* tetragonal Rh$_{2}$Mn$_{3}$Li$_{2}$O$_{10}$ [I4$_{1}$], element: Li: r2SCAN+U computed E$_{g}$ (Li fully extracted) 0.07 eV